{"formula": "NbTlO₃", "sg": "No. 160", "xc": "WC", "harmonic mean of the directional hole effective masses [m_0]": 0.482}